Computed values

In the lab, CdS (P63mc) shows a band gap of 2.4 eV (bulk). With WC, we obtain for rock-salt CdS (space group Fm-3m) (remark: doubtful: the gap is so narrow that the bands may be crossed or inverted) a computed minimum direct band gap of 1.783 eV. With MACE-MPA-0 (machine-learned potential), we obtain for PbZrO3 (space group I4/m) a ΔE relative to P4mm of 15.12 meV/atom. Calculations on SnDyPBr (space group R3m) with rVV10 yield an average Fermi velocity of 1.170 10⁵ m/s and a largest local magnetic moment (spin contribution) of 4.338 μ_B. With PBE+D3(BJ), we obtain for HfSeTe (space group P-6m2) (in the MoSeTe lattice) an average nearest-neighbor distance ⟨dNN⟩ of 2.741 Å and a ⟨d⟩ from the Hf site to its 6 NNs of 2.741 Å. Calculations on Na3NbO8 (space group I-42m) with DFT-PBEsol yield a me* of 2.19 m0. With HSE06@PBE, we obtain for GaAlIn2SSe3 (space group P3m1) (uniaxially strained by +1.6% along [1-100], zero transverse strain) a computed minimum direct band gap of 1.175 eV. Calculations on Al2PN (space group R3m) with PET-OMat-S (machine-learned potential) (remark: without LO-TO splitting) yield a highest optical phonon frequency at Γ of 631 cm^-1. With SCAN, we obtain for BiRuLa2O6 (space group R3) (at 10 GPa) a net spin moment of 0.10 μB/atom. With DFT-PBEsol, we obtain for NaSbTe2 (space group P3m1) an atomic volume of 38.2 A^3/atom. With MACE-MPA-0 (machine-learned potential), we obtain for Rb4SnO4 (space group P-1) (+1% uniaxial strain along [100]) an energy relative to the unstrained structure of 0.153 meV/atom and a uniaxial normal stress (compression negative) of 0.176 GPa. With MACE-MPA-0 (machine-learned potential), we obtain for CuCoW6 (space group Pm-3) a longitudinal sound velocity vl (polycrystalline) of 4.754 km/s, a shear sound speed (polycrystalline) of 2.499 km/s and a Debye temperature ΘD from the average sound velocity of 338.3 K. Experiment gives ScAlO3 (perovskite, Pnma) a density of 4.28 g/cm³. Calculations on scandium orthoaluminate (ScAlO3) (space group Cm) with DFT-PBEsol yield a ρ of 3.581 g cm⁻³, an average nearest-neighbor distance ⟨dNN⟩ of 1.866 Å, a lattice parameter along the a axis of 12.51 Å, a lattice parameter b of 3.109 Å, a unit cell dimension c of 5.915 Å and a cell angle beta (conventional cell) of 104.8 °. With MACE-MPA-0+D3(BJ) (machine-learned potential), we obtain for GdKSeTe (space group R3m) ((0001) biaxial strain, ε∥ = +2.25%, ε⊥ = 0) an energy relative to the unstrained structure of 7.958 meV/atom and an avg. in-plane stress (+ = tension) of 1.704 GPa. Calculations on Pb2SnS2Se (space group Imm2) with MACE-MPA-0 (machine-learned potential) yield a lowest optical phonon frequency at Γ (imaginary shown as negative) of -99.08 cm^-1. Calculations on Ruddlesden-Popper Ba2SnO4 (space group I4/mmm) (-3% biaxial strain in the (110) plane) with DFT-PBEsol (remark: without LO-TO splitting) yield a highest optical phonon frequency at Γ of 629 cm^-1. With DFT-PBE, we obtain for NbTaLi2O6 (space group R-3) a harmonic mean of the directional hole effective masses of 1.899 m0.